First-principles data

At the r2SCAN level, a 2D sheet of MoS$_2$ (-1.2% biaxial strain in its plane) shows a softest optical mode frequency at q = 0 (negative if unstable) of 287.1 cm⁻¹.

According to PBE, PdIn (Pm-3m) (+1% biaxial strain in the (001) plane) has a density of 10.12 g/cm^3, an avg. NN distance r$_{NN}$ of 2.868 Å, a shortest bond length from In to its first coordination sphere of 2.868 Å, a longest In–X distance (X = first-shell neighbor) of 2.868 Å and a strain component in the direction normal to (001) of -1.437 %.